Simulation summary

Compound	Symmetry	System	Method	Remark	Result	lab value
Cs$_{2}$CdAsH	P2$_{1}$/m, monoclinic	(100)-oriented surface, film thickness 14.5 Å	DFT (PBEsol)	-	theoretical band gap E$_{g}$ 1.39 eV	-
Sc$_{8}$Co$_{6}$GaGe	I4/mmm, tetragonal	-	DFT (r2SCAN)	-	near-Fermi-level density of states (DOS, window half-width ≈ 0.4 eV) 0.354 states/eV per atom; spin polarization ratio near the Fermi energy 21.40 %; maximum site-projected spin moment 1.194 μ_B	-
Ta$_{2}$W$_{4}$Mo	Cm, monoclinic	-	DFT (r2SCAN)	-	near-Fermi-level density of states (DOS, window half-width ≈ 0.2 eV) 0.373 states/eV per atom	-
SrPdP	I41md	O substituting for P, 1 in 10	DFT (r2SCAN)	-	substitutional energy -0.22 eV	-
wurtzite boron nitride	-	fluorine incorporated on the nitrogen sublattice ($\mathrm{F_{N}}$), substituted fraction x = 1/36	r2SCAN+D4	-	substitutional energy 7.15 eV	-
InGa$_{2}$B$_{2}$P$_{5}$	R3m, rhombohedral	(11-20)-oriented surface, film thickness 7.3 Å	hybrid DFT (HSE06)	-	theoretical band gap E$_{g}$ 1.35 eV	-
Mn$_{2}$ZnC	P6$_{3}$/mmc, hexagonal	neutral antisite manganese on the zinc sublattice ($\mathrm{Mn_{Zn}}$), 32 atoms per supercell, pure elements as reference	DFT (PBEsol)	-	defect formation energy 1.22 eV	-
Y4Zn3Al	Pmmm	neutral C interstitial, 32-atom cell	HSEsol	-	near-Fermi-level density of states (DOS, window half-width ≈ 0.4 eV) 0.586 states/eV per atom	-
Ti10FeSb5	C2	-	r2SCAN+rVV10	-	near-Fermi-level density of states (DOS, window half-width ≈ 0.4 eV) 0.857 states/eV per atom; spin polarization ratio near the Fermi energy 2.92 %; maximum site-projected spin moment 2.508 μ_B	-
Hf2CrSi2	P4/mbm	Cu substituting for Cr, 1 in 6	r2SCAN+rVV10	doubtful: it includes the strain energy of another functional's geometry	substitutional energy -0.14 eV	-
Hf$_{2}$Ge	I4/mcm, tetragonal	silicon incorporated on the germanium sublattice ($\mathrm{Si_{Ge}}$), substituted fraction x = 1/8	DFT (PBEsol)	-	near-Fermi-level density of states (DOS, window half-width ≈ 0.4 eV) 0.448 states/eV per atom	-
titanium trialuminide	I4/mmm, tetragonal	gold incorporated on the aluminum sublattice ($\mathrm{Au_{Al}}$) (site 5 of 5), 4.17% Au doping	HLE17	-	near-Fermi-level density of states (DOS, window half-width ≈ 0.4 eV) 0.487 states/eV per atom	-
ordered PbS$_{0.75}$Se$_{0.25}$	Pmmn, orthorhombic	-	PET-OMat-S (machine-learned potential)	-	E$_{f}$ -0.55 eV atom⁻¹	-
Ta$_{2}$InSe$_{2}$S$_{2}$	Cm, monoclinic	neutral antisite selenium on the indium sublattice ($\mathrm{Se_{In}}$), cell size N$_{atoms}$ = 35	MGGAC	-	near-Fermi-level density of states (DOS, window half-width ≈ 0.4 eV) 0.425 states/eV per atom	-
MgCo$_{5}$Ga$_{4}$	P4/mmm, tetragonal	-	hybrid DFT (HSE06)	doubtful: it includes the strain energy of another functional's geometry	E$_{f}$ -0.01 eV atom⁻¹	-
V$_{3}$Mn	Fm-3m, cubic	(110)-oriented surface, film thickness 8.2 Å	DFT (LDA)	-	theoretical band gap E$_{g}$ 0.00 eV	-
Ba3Sr4	I4/mmm	(101) surface, 9.5 Å film	DFT (r2SCAN)	-	E$_{surf}$ 0.37 J/m2	-
A15 elemental iron	-	-	DFT (PBEsol)	-	near-Fermi-level density of states (DOS, window half-width ≈ 0.2 eV) 1.212 states/eV per atom; spin polarization ratio near the Fermi energy 55.96 %; maximum site-projected spin moment 2.131 μ_B	Fe (γ (fcc)): ordered moment = 0.7 μB (for Fe, precipitates in fcc copper, 1.5-4.6 K, neutron diffraction)
RbKNaSb	F-43m	(110) surface, 5.8 Å film	hybrid DFT (HSE06)	-	EA 1.58 eV	-
ordered In$_{0.5}$Ga$_{0.5}$Se$_{0.875}$Te$_{0.125}$	P1, triclinic	thallium incorporated on the indium sublattice ($\mathrm{Tl_{In}}$) (site 1 of 4), substituted fraction x = 1/8	HSE06+D3(BJ)	-	theoretical widest gap in the density of states around E$_{F}$ 0.572 eV; theoretical gap between the highest occupied and lowest unoccupied levels 0.572 eV	-
La$_{3}$Pt$_{2}$Ge$_{4}$	C2/m, monoclinic	-	MACE-MPA-0 (machine-learned potential)	-	cell volume per atom 23.7 A^3/atom	-
Co$_{3}$NiO$_{8}$	R-3m, rhombohedral	-	DFT (r2SCAN)	-	near-Fermi-level density of states (DOS, window half-width ≈ 0.4 eV) 0.548 states/eV per atom; spin polarization ratio near the Fermi energy -79.79 %; maximum site-projected spin moment 0.730 μ_B	-
Sc$_{2}$O	I4$_{1}$/amd, tetragonal	-	HSE12s	-	near-Fermi-level density of states (DOS, window half-width ≈ 0.2 eV) 0.351 states/eV per atom	-
LaNi9In2	P4/mbm	(100) surface, 8.2 Å film	SevenNet-0 (machine-learned potential)	-	E$_{surf}$ 1.48 J/m2	-
chalcopyrite zinc germanium diarsenide	-	nickel incorporated on the zinc sublattice ($\mathrm{Ni_{Zn}}$), substituted fraction x = 1/8	PBEsol+DMFT	-	maximum long-time d-shell magnetic moment in the paramagnetic phase 0.019 μ_B; maximum equal-time d-shell moment 0.590 μ_B	-
CaZrV$_{2}$O$_{8}$	I-4m2, tetragonal	-	hybrid DFT (HSE06)	-	theoretical minimum vertical band gap 4.071 eV	-
Pd3NiSiGe3	Pm	-	DFT (PBEsol)	-	cell volume per atom 14.9 A^3/atom	-
La$_{3}$InO$_{6}$	Cmc2$_{1}$, orthorhombic	-	DD-PBE0	-	theoretical widest gap in the density of states around E$_{F}$ 4.974 eV; theoretical gap between the highest occupied and lowest unoccupied levels 4.974 eV	-
CoNi$_{2}$Cu$_{2}$Al$_{5}$	P4mm, tetragonal	-	PBEsol+DMFT	-	maximum long-time d-shell magnetic moment in the paramagnetic phase 0.274 μ_B; maximum equal-time d-shell moment 1.313 μ_B; quasiparticle mass enhancement factor m*/m$_{b}$ 1.344	-
CuAl$_{4}$	R-3m, rhombohedral	(10-11)-oriented surface, film thickness 7.3 Å	DFT (LDA)	doubtful	near-Fermi-level density of states (DOS, window half-width ≈ 0.2 eV) 0.325 states/eV per atom	-
PtNi$_{2}$	-	thin film exposing the (010) face, thickness ≈ 11 Å, Co substituted for the outermost Ni	DFT (PBEsol)	-	workfunction 5.29 eV	-
Fe$_{2}$CoPdNi$_{2}$	C2/m, monoclinic	(100)-oriented surface, film thickness 7.5 Å	MACE-MPA-0 (machine-learned potential)	-	E$_{surf}$ 1.99 J/m2	-